The (110) face of cubic CaZrF6 (12.0-Å-thick slab) was studied in HSE06, where its electron affinity equals 2.35 eV.